Crystal; System; Theory; Remark; Result
oxygen vacancy in 3:1:2 amorphous In-Ga-Zn oxide (In:Ga:Zn cation ratio); site-averaged; DD-PBE0; "a learned potential made the glass; not checked against measurements; leaves out sites that trap nothing, so probably too deep for the whole film; some of its traps are shallow in r2SCAN, and may ionise in a larger cell"; "transition level below conduction band (+2/0) 0.00 eV; transition level below conduction band (+2/0, after any downhill hop at each charge) -0.15 eV; transition level below conduction band (+2/0, with both charges kept at one site) 0.17 eV"
the gas-phase reaction InMe2(NEtMe) → InMe2(NHMe) + C2H4; -; transition-state theory on CCSD(T)//PBE0-D3(BJ); not checked against measurements; "log10 of the high-pressure rate constant in s⁻¹ (200 °C) -15.9; log10 of the high-pressure rate constant in s⁻¹ (300 °C) -10.8; log10 of the high-pressure rate constant in s⁻¹ (400 °C) -7.2"
HfO₂:Al,Ta (6.25 and 6.25 cat%, respectively) in the monoclinic P21/c phase; fully relaxed Hf₂₈Al₂Ta₂O₆₄ supercell, one special quasi-random structure; DFT (PBEsol); not checked against measurements; energy relative to the polar Pca21 phase -61.5 meV per formula unit
amorphous mixed oxide of indium, gallium and zinc in the atomic proportions 3:1:1; "O atom (neighbours In at 2.09 Å (which has 5 O), In at 2.19 Å (6 O), In at 2.27 Å (5 O), In at 2.27 Å (5 O); 2.54 Å from the defect) at an O vacancy (charge +1; the missing O was bonded to 3 In and 1 Zn; nearest metals In at 2.1 Å, In at 2.3 Å, Zn at 2.6 Å, In at 2.7 Å and Zn at 2.9 Å)"; HSE06 on r2SCAN geometries; "not checked against measurements; a learned potential made the glass; it may ionize in a larger cell; this form is never the stable one in HSE06"; "isotropic ¹⁷O hyperfine coupling -62.0 MHz; principal ¹⁷O hyperfine value (smallest in size) -57.0 MHz; principal ¹⁷O hyperfine value (middle in size) -58.0 MHz; principal ¹⁷O hyperfine value (largest in size) -71.0 MHz"